Crystal  Case  Theory  Remark  Result
a-Al2O3 (7.2 OH/nm²)  reaction OH* + phenol → OPh* + H2O, 1.11 nm² cell, gas at 10 Pa  transition-state theory on r2SCAN+rVV10  this method missed its lab check on sticking probabilities; includes a surface proton's move; one patch of a glass that a learned potential made; other bonds change too; the slab has a lower form  log10 of the net rate per site in s⁻¹, ignoring competing reactions (150 °C) 3.4; log10 of the net rate per site in s⁻¹, ignoring competing reactions (250 °C) 3.4; log10 of the net rate per site in s⁻¹, ignoring competing reactions (350 °C) 2.7; log10 of the net rate per site in s⁻¹, ignoring competing reactions (450 °C) 2.2
pristine Ru(0001)  reaction RuCp2 → C10H9Ru* + H* (by C-H scission; RuCp2 = bis(cyclopentadienyl)ruthenium) at a full inhibitor layer of butanal (bound by butanal → C4H7O* + ½ H2; 3.8 per nm²), 1.57 nm² cell, gas at 10 Pa  transition-state theory on optB88-vdW//r2SCAN+rVV10  not checked against measurements; assumes that the H is carried off; the inhibitors move aside, over an unknown barrier; with estimated vibrations  log10 of the net rate per site in s⁻¹, ignoring competing reactions (150 °C) -11.1; log10 of the net rate per site in s⁻¹, ignoring competing reactions (250 °C) -9.1; log10 of the net rate per site in s⁻¹, ignoring competing reactions (350 °C) -7.6
a-SiO2 (4.1 OH/nm²)  reaction O-H* + CoCp2 → O-Co(C5H5)* + CpH (CoCp2 = bis(cyclopentadienyl)cobalt) at a full inhibitor layer of (dimethylamino)trimethylsilane (bound by SiMe3(NMe2) + H* → SiC3H9* + C2H7N; 2.8 per nm²), less one molecule per cell,, 1.45 nm² cell, gas at 10 Pa  transition-state theory on HSE06-D3(BJ)//r2SCAN+rVV10  not checked against measurements; its electronic state is in doubt; one patch of a glass that a learned potential made; the slab has a lower form; with estimated vibrations  log10 of the net rate per site in s⁻¹, ignoring competing reactions (150 °C) -11.4; log10 of the net rate per site in s⁻¹, ignoring competing reactions (250 °C) -9.5; log10 of the net rate per site in s⁻¹, ignoring competing reactions (350 °C) -8.2
a-HfO2 (6.7 OH/nm²)  reaction RuCpEt(CO)2 → Ru(C5H5)(CO)2* + Et* (RuCpEt(CO)2 = dicarbonyl(cyclopentadienyl)(ethyl)ruthenium), 1.19 nm² cell, gas at 10 Pa  transition-state theory on optB88-vdW//r2SCAN+rVV10  r2SCAN+rVV10 missed its lab check on sticking probabilities; a lower path may exist; a structure isn't fully relaxed; one patch of a glass that a learned potential made; the product can fall back, so it assumes a further step that takes 1 s; the saddle may be that of another motion; with estimated vibrations  log10 of the net rate per site in s⁻¹, ignoring competing reactions (150 °C) -18.1; log10 of the net rate per site in s⁻¹, ignoring competing reactions (250 °C) -17.4; log10 of the net rate per site in s⁻¹, ignoring competing reactions (350 °C) -17.0; log10 of the net rate per site in s⁻¹, ignoring competing reactions (450 °C) -16.7
amorphous Si3N4 with 4.3 NH2 and 4.3 NH per nm²  reaction [C2H4S2]H* + HfCl4 → [C2H4S2]HfCl3* + HCl at a full inhibitor layer of 1,2-ethanedithiol (bound by ethanedithiol + NH2* → C2H5S2* + NH3; 3.4 per nm²), less one molecule per cell,, 1.16 nm² cell, gas at 10 Pa  transition-state theory on HSE06-D3(BJ)//r2SCAN+rVV10  not checked against measurements; a lower path may exist; its edge-sharing tetrahedra may be unusually reactive; one patch of a glass that a learned potential made; the reference layer relaxed to a lower form; the slab has a lower form; with estimated vibrations  log10 of the net rate per site in s⁻¹, ignoring competing reactions (150 °C) -6.4; log10 of the net rate per site in s⁻¹, ignoring competing reactions (250 °C) -2.7; log10 of the net rate per site in s⁻¹, ignoring competing reactions (350 °C) -1.5
pristine TiN(100)  reaction [C6H6N]* + Hf(NMe2)4 → NMe2* + [C6H6N]Hf(NMe2)3 (Hf(NMe2)4 = tetrakis(dimethylamido)hafnium) at a full inhibitor layer of aniline (bound by aniline → C6H6N* + ½ H2; 4.5 per nm²), 1.78 nm² cell, gas at 10 Pa  transition-state theory on r2SCAN+rVV10  not checked against measurements; from a constrained structure, not a true saddle; its electronic state is in doubt; the final products' energy is unknown; with estimated vibrations  log10 of the net rate per site in s⁻¹, ignoring competing reactions (150 °C) -47.4; log10 of the net rate per site in s⁻¹, ignoring competing reactions (250 °C) -39.8; log10 of the net rate per site in s⁻¹, ignoring competing reactions (350 °C) -34.6
bare Cu(111)  reaction [C5H4N]* + Hf(NMe2)4 → NMe2* + [C5H4N]Hf(NMe2)3* (Hf(NMe2)4 = tetrakis(dimethylamido)hafnium) at a full inhibitor layer of pyridine (bound by pyridine → C5H4N* + ½ H2; 4.7 per nm²), less one molecule per cell,, 1.48 nm² cell, gas at 10 Pa  transition-state theory on rev-vdW-DF2//r2SCAN+rVV10  not checked against measurements; from a constrained structure, not a true saddle; the final products' energy is unknown; with estimated vibrations  log10 of the net rate per site in s⁻¹, ignoring competing reactions (150 °C) -21.1; log10 of the net rate per site in s⁻¹, ignoring competing reactions (250 °C) -18.1; log10 of the net rate per site in s⁻¹, ignoring competing reactions (350 °C) -16.0
bare W(110)  reaction Hf(NEtMe)4 → Hf(NEtMe)3* + NEtMe* (Hf(NEtMe)4 = tetrakis(ethylmethylamido)hafnium) at a full inhibitor layer of pyridine (bound by pyridine → C5H4N* + ½ H2; 4.7 per nm²), less one molecule per cell,, 1.48 nm² cell, gas at 10 Pa  transition-state theory on rev-vdW-DF2//r2SCAN+rVV10  not checked against measurements; from a constrained structure, not a true saddle; the final products' energy is unknown; with estimated vibrations  log10 of the net rate per site in s⁻¹, ignoring competing reactions (150 °C) -39.3; log10 of the net rate per site in s⁻¹, ignoring competing reactions (250 °C) -33.2; log10 of the net rate per site in s⁻¹, ignoring competing reactions (350 °C) -29.0